Computed values

With DFT (r2SCAN), we obtain for cubic MgNiCuSn (space group F-43m, #216) a lowest optical phonon at the zone centre (negative if imaginary) of 105.2 cm⁻¹, an electron-phonon coupling constant λ of 0.365 and an electrons' mean free path at 300 K of 13.60 nm.
Calculations on hexagonal Mg3Ir2RhAl3 (space group P-62m, #189) with PET-OMAD-S (machine-learned potential) yield a lowest optical phonon at the zone centre (negative if imaginary) of 89.38 cm⁻¹.
With DFT (r2SCAN), we obtain for rhombohedral Mg2NH (space group R-3m, #166) a lowest optical phonon at the zone centre (negative if imaginary) of 297.3 cm⁻¹.
With GFN1-xTB (tight binding), we obtain for tetragonal BeAg2I4 (space group I-42m, #121) a lowest optical phonon at the zone centre (negative if imaginary) of 33.87 cm⁻¹.
Calculations on rhombohedral RaGa2H6 (space group R3m, #160) with DFT (r2SCAN) yield a lowest optical phonon at the zone centre (negative if imaginary) of -273.2 cm⁻¹, a mean electronic relative permittivity of 3.416, a long-wavelength refractive index (mean over directions) of 1.848 and a birefringence (extraordinary less ordinary index) of -0.060.
Calculations on wurtzite InSb (space group P63mc, #186) (+1.5% uniaxial deformation along [0001], cell otherwise fixed) with DFT-PBEsol yield a lowest optical phonon at the zone centre (negative if imaginary) of 30.38 cm⁻¹.
Calculations on hexagonal LaZnAs (space group P63/mmc, #194) with DFT-PBEsol yield a lowest optical phonon at the zone centre (negative if imaginary) of 30.57 cm⁻¹.
Calculations on LuTaO4 (space group C2/m) with PET-OMat-S+D3(BJ) (machine-learned potential) yield a lowest optical phonon at the zone centre (negative if imaginary) of 57.16 cm⁻¹, a mean lattice thermal conductivity at 300 K of 7.138 W/(m K) and a mean lattice thermal conductivity at 300 K with a single isotope of each element of 7.142 W/(m K).
With DFT (r2SCAN), we obtain for tetragonal scheelite BiVO4 (space group I41/a, #88) ((001) biaxial strain, ε_∥ = +2%, ε_⊥ = 0) a lowest optical phonon at the zone centre (negative if imaginary) of -37.05 cm⁻¹, a mean electronic relative permittivity of 6.361, a long-wavelength refractive index (mean over directions) of 2.522 and a birefringence (extraordinary less ordinary index) of -0.185. Experimentally, unstrained BiVO4 (phase not stated) has a refractive index of 2.45 (single crystal, at 670 nm, mean refractive index).
With rVV10, we obtain for Pt5S3Se5Te2 (space group P3m1) (at 6 GPa) a lowest optical phonon at the zone centre (negative if imaginary) of 29.39 cm⁻¹.
Calculations on rhombohedral RbK2ScBr6 (space group R3, #146) with DFT (r2SCAN) yield a lowest optical phonon at the zone centre (negative if imaginary) of 38.79 cm⁻¹, a mean electronic relative permittivity of 2.692, a long-wavelength refractive index (mean over directions) of 1.641 and a birefringence (extraordinary less ordinary index) of -0.001.
Calculations on La2AgCu (space group Amm2) with DFT (r2SCAN) yield a lowest optical phonon at the zone centre (negative if imaginary) of 58.43 cm⁻¹.
With r²SCAN+D3(BJ), we obtain for rhombohedral Sc2ZnO4 (space group R3m, #160) a lowest optical phonon at the zone centre (negative if imaginary) of 96.60 cm⁻¹, a mean electronic relative permittivity of 4.145, a long-wavelength refractive index (mean over directions) of 2.036 and a birefringence (extraordinary less ordinary index) of -0.050.
With DFT-PBEsol, we obtain for orthorhombic Ba2SrMgS4 (space group Cmmm, #65) a lowest optical phonon at the zone centre (negative if imaginary) of -107.5 cm⁻¹, a mean electronic relative permittivity of 5.283 and a long-wavelength refractive index (mean over directions) of 2.298.
Calculations on triclinic CuInSnTe3Se (space group P1, #1) with PET-OMAD-S (machine-learned potential) yield a lowest optical phonon at the zone centre (negative if imaginary) of 49.53 cm⁻¹.
Calculations on tetragonal CaV2Ga4 (space group I4/mmm, #139) with PET-OMAD-S (machine-learned potential) yield a lowest optical phonon at the zone centre (negative if imaginary) of 115.9 cm⁻¹.